Simulation summary

With DFT-LDA, we obtain for monoclinic BeCdTe3Zn (Cc) a me* of 0.12 m_0.